Calculated properties

[DFT-r2SCAN] Al substituting for W at the tetragonal WSi2(110)/Ta-terminated WC-type TaN(0001) coincidence interface, substituting on the most open W site, one solute atom per 0.71 nm², matched at 4:9 surface cells, rotated by 0.2°, TaN strained by 3.1% and 2.3% (remark: not checked against measurements; an idealized interface, with no sites tried inside the TaN): segregation energy relative to a substitutional site in bulk WSi2 (negative = favorable segregation) = -2.12 eV
[rev-vdW-DF2] the reaction SiFCH3* → SiCH3* + F* on Pt(111) (remark: not checked against measurements): reaction energy at infinite separation of the adsorbed species = 1.54 eV
[DFT-r2SCAN] amorphous InZnO_x (In/Zn = 2/1), In atom (bonded to 4 O; to 5 O without the defect; 3.18 Å from the defect) at interstitial H (charge -1; as a hydroxyl; nearest metals Zn at 2.4 Å, In at 2.5 Å, Zn at 2.6 Å, In at 2.8 Å and In at 3.1 Å) (remark: not checked against measurements; a learned potential made the glass; metals trap two of the electrons, and in HSE06 such forms are almost never as stable as charge +1; includes a lasting rearrangement of the glass; without the cell's charged background, about 0.2 eV higher per unit of positive charge; with the core hole its sign may differ): initial-state In 1s core-level binding energy shift relative to the In average in the defect-free film = -0.26 eV, In 1s binding energy shift without final-state effects, relative to the same atom in the absence of the defect = 0.13 eV
[PBEsol on HSE06 geometries] zircon-type ZrSiO4, substitutional La impurity at the Zr site next to a H interstitial defect, charge +2, spin 1, about C1 symmetry, nucleus: Si with 4 O at 1.60 to 1.64 Å, 1.64 Å from the atom with the most spin (remark: the defect's images may have set the spin's place; the isotropic part lacks core polarization): isotropic part of the ²⁹Si hyperfine tensor = 10.2 MHz, axial component b of the ²⁹Si hyperfine tensor (A∥ = a + 2b) = -0.20 MHz
[r²SCAN with a full core hole] amorphous GaZnO_x (Ga/Zn = 1/1), O atom (neighbours Ga at 1.83 Å (which has 4 O), Zn at 1.94 Å (4 O), Zn at 2.01 Å (5 O); 1.5 Å from the defect) at an O vacancy (charge +2; the missing O was bonded to 4 Zn; nearest metals Zn at 1.8 Å, Zn at 2.1 Å, Zn at 2.4 Å, Zn at 2.5 Å and Ga at 3.0 Å), 1 eV broadening applied, energy calibrant: measured ZnO peak (remark: such values missed their lab check; a learned potential made the glass): O K-edge XANES onset energy at σ = 0.25 Mb = 531.85 eV, absorption-weighted mean photon energy ⟨E⟩ at the O K edge from 528 to 548 eV = 538.68 eV, O K-edge XAS peak position (1st of 4 peaks) = 534.9 eV, E_peak (O K-edge XAS, 2nd of 4 peaks) = 537.0 eV, O K-edge absorption peak energy (3rd of 4 peaks) = 542.8 eV, energy position of peak 4 of 4 in the O K-edge X-ray absorption near-edge structure = 545.8 eV
[DFT-r2SCAN] amorphous InGaO_x (In/Ga = 3/1), O atom (bonded to 3 In; 3.38 Å from the defect) at an O vacancy (charge +2; the missing O was bonded to 3 In; nearest metals In at 2.4 Å, In at 2.6 Å, In at 2.8 Å, In at 2.8 Å and Ga at 2.9 Å) (remark: such values missed their lab check; a learned potential made the glass): ¹⁷O C_Q = 4.65 MHz, η_Q = 0.31
[r²SCAN+rVV10 on r²SCAN geometries] Rh_i in amorphous GeO2, charge state 0, averaged over the lowest-energy site in each cell (remark: not checked against measurements; a learned potential made the glass): solution energy with respect to elemental bulk Rh = 2.16 eV, E_sol (ref. free Rh atom) = -3.63 eV
[CCSD(T)//ωB97X-D3(BJ)] the gas-phase dissociative electron attachment e⁻ + MgCl(NEtMe) → Mg(NEtMe)⁻ + Cl (remark: not checked against measurements): thermodynamic threshold (T = 0 K) = 3.72 eV